compound	symmetry	expt.	theory	remark	formation energy [eV/atom]
CdS	P-6m2	CdS (hexagonal, P63mc): formation enthalpy = -161.9 kJ/mol, or -0.839 eV/atom	LDA	doubtful: it includes the strain energy of another functional's geometry	-0.4